{"formula": "V-Pd compound VPd3", "sg": "Pm-3m, no. 221", "case": "+2.25% uniaxial strain along [111]", "xc": "PBEsol+DMFT", "remark": "not the ground state", "largest screened d-shell local moment in the paramagnetic phase [Bohr magnetons]": 1.773, "maximum short-time (τ = 0) d-shell moment [Bohr magnetons]": 2.464, "quasiparticle mass renormalisation": 2.635}